Calculated properties

BaSr<sub>2</sub>AlO<sub>4</sub>F (No. 140) was studied in r2SCAN meta-GGA, where its bulk elastic modulus equals 100 GPa.

Within r²SCAN+rVV10, Dy<sub>3</sub>GaS<sub>6</sub> (No. 36) is found to have a bulk elastic modulus of 74 GPa.

Na<sub>3</sub>BrCl<sub>2</sub> (No. 164) was studied in r2SCAN meta-GGA, where its bulk elastic modulus equals 26 GPa.

Within r2SCAN meta-GGA, ThRu<sub>2</sub> (No. 227) is found to have a bulk elastic modulus of 178 GPa.

Within r2SCAN meta-GGA, tantalum monoxide (No. 221) is found to have a bulk elastic modulus of 284 GPa.

nickel hydrazinium sulfate (No. 2) was studied in r²SCAN+rVV10, where its bulk elastic modulus equals 53 GPa.

Cu<sub>6</sub>I<sub>5</sub>Br (No. 8) was studied in r²SCAN+rVV10, where its bulk elastic modulus equals 48 GPa.

sodium indate (No. 166) was studied in r2SCAN meta-GGA, where its bulk elastic modulus equals 105 GPa.